Computed values

## low-density non-crystalline InGaZnO4 (mass density 5.53 g/cm³), Zn atom (bonded to 4 O; 3.40 Å from the defect) at interstitial H (charge -1; as a hydroxyl; nearest metals Zn at 2.4 Å, In at 2.5 Å, In at 2.5 Å, In at 2.6 Å and Ga at 2.9 Å)
LAK on r²SCAN geometries results
remark: such values missed their lab check; a learned potential made the glass; it may ionize in a larger cell; metals trap two of the electrons, and in HSE06 such forms are almost never as stable as charge +1
C_Q (e²qQ/h) of ⁶⁷Zn: 23.6 MHz

## amorphous In-Ga-Zn oxide (In:Ga:Zn = 5:1:6), Zn atom (bonded to 5 O; 3.71 Å from the defect) at an O vacancy holding two H (charge 0; as two H on metals; the missing O was bonded to 1 In, 1 Ga and 1 Zn; nearest metals Zn at 1.9 Å, Ga at 1.9 Å, In at 2.3 Å, Zn at 3.4 Å and Zn at 3.5 Å)
DFT (r2SCAN) results
remark: such values missed their lab check; a learned potential made the glass
C_Q (e²qQ/h) of ⁶⁷Zn: -14.7 MHz
asymmetry parameter η of the electric field gradient tensor: 0.70

## amorphous In-Ga-Zn-O (In:Ga:Zn = 5:1:3), Zn atom (bonded to 5 O; 3.75 Å from the defect) at an O vacancy (charge +2; the missing O was bonded to 3 In; nearest metals In at 2.3 Å, In at 2.6 Å, In at 2.6 Å, Zn at 2.9 Å and In at 2.9 Å)
DFT (r2SCAN) results
remark: such values missed their lab check; a learned potential made the glass
C_Q (e²qQ/h) of ⁶⁷Zn: 15.5 MHz
asymmetry parameter η of the electric field gradient tensor: 0.28

## amorphous In-Ga-Zn-O (In:Ga:Zn = 2:1:2), Zn atom (bonded to 4 O at 1.87 to 2.16 Å), pristine structure from quench run 2
r²SCAN with semicore states results
remark: such values missed their lab check; a learned potential made the glass
C_Q (e²qQ/h) of ⁶⁷Zn: 34.0 MHz

## amorphous indium zinc oxide with an atomic In:Zn ratio of 1:5, Zn atom (neighbours O at 1.93, 1.94, 1.95 and 2.09 Å; nearest metal Zn at 2.68 Å; 3.91 Å from the defect) at interstitial H (charge +1; as a hydroxyl; nearest metals Zn at 2.4 Å, Zn at 2.5 Å, Zn at 2.6 Å, Zn at 2.6 Å and Zn at 2.7 Å)
HSE06 on r²SCAN geometries results
remark: such values missed their lab check; a learned potential made the glass; includes a lasting rearrangement of the glass
C_Q (e²qQ/h) of ⁶⁷Zn: 17.2 MHz
asymmetry parameter η of the electric field gradient tensor: 0.44

## amorphous gallium zinc oxide with an atomic Ga:Zn ratio of 1:1, Zn atom (bonded to 4 O; 3.40 Å from the defect) at interstitial H (charge -1; as a hydroxyl; nearest metals Ga at 2.4 Å, Zn at 2.4 Å, Ga at 2.7 Å, Ga at 2.8 Å and Ga at 2.8 Å)
HSE06 on r²SCAN geometries results
remark: such values missed their lab check; a learned potential made the glass; metals trap two of the electrons, and in HSE06 such forms are almost never as stable as charge +1; includes a lasting rearrangement of the glass
C_Q (e²qQ/h) of ⁶⁷Zn: 15.1 MHz

## amorphous In-Ga-Zn-O (In:Ga:Zn = 4:2:3), Zn atom (bonded to 4 O; 2.61 Å from the defect) at interstitial H (charge -1; as a hydroxyl; nearest metals Zn at 2.4 Å, Zn at 2.6 Å, Ga at 2.7 Å, In at 2.8 Å and In at 2.8 Å)
DFT (r2SCAN) results
remark: such values missed their lab check; a learned potential made the glass; metals trap two of the electrons, and in HSE06 such forms are almost never as stable as charge +1
C_Q (e²qQ/h) of ⁶⁷Zn: 21.5 MHz
asymmetry parameter η of the electric field gradient tensor: 0.40

## amorphous In-Ga-Zn oxide (In:Ga:Zn = 2:3:1), Zn atom (bonded to 4 O; 3.22 Å from the defect) at an O vacancy holding one H (charge -1; as H on metal; the missing O was bonded to 1 In and 2 Ga; nearest metals Ga at 2.0 Å, In at 2.1 Å, Ga at 2.2 Å, Ga at 2.6 Å and Ga at 3.4 Å)
LAK on r²SCAN geometries results
remark: such values missed their lab check; a learned potential made the glass; it may ionize in a larger cell; metals trap two of the electrons, and in HSE06 such forms are almost never as stable as charge +1
C_Q (e²qQ/h) of ⁶⁷Zn: 17.3 MHz